Calculated properties

crystal & space group & method & computed E$_{g}$ [eV] & lab value \\
\hline
CsAsS2 & P21/c & hybrid DFT (HSE06) & 3.3 & - \\
LaIrH$_{6}$ & #166 & hybrid DFT (HSE06) & 3.3 & - \\
YCu$_{3}$Te$_{3}$ & #148 & hybrid DFT (HSE06) & 1.2 & YCu3Te3 (trigonal, P-3): band gap = 0.72 eV (thermal gap from conductivity) \\
CrAsS$_{8}$ & #1 & DFT (PBE) & 0.2 & - \\
Na$_{3}$WO$_{3}$F$_{3}$ & #146 & DD-r2SCANH with spin-orbit coupling & 8.7 & - \\
Na$_{2}$Au$_{6}$Zn$_{11}$ & #166 & DFT (r2SCAN) & 0.0 & - \\
ordered Rb$_{0.5}$K$_{1.5}$O & #129 & hybrid DFT (HSE06) & 3.0 & - \\
LiTlSe$_{2}$ & #164 & hybrid DFT (HSE06) & 0.8 & - \\